DFT results

r2SCAN meta-GGA gives a strontium-on-hafnium substitution neighboring a tantalum-on-hafnium substitution in monoclinic hafnium oxide (ground-state structure at each charge state q) (remark: the supercell may bias an open shell's anisotropy; not checked against measurements) a slope of the formation energy with tensile biaxial strain in the (001) plane (charge 0) of -167 meV/% and a slope of the formation energy with tensile strain under uniaxial stress along [100] (charge 0) of -31 meV/%.